cubic Co2VSn (Fm-3m, No. 225), pair: Sn V by a learned potential -> lowest two-atom swap energy from a machine-learned potential 1.28 eV, E(lowest other small-cell ordering) − E(this ordering) by MLIP 24 meV atom⁻¹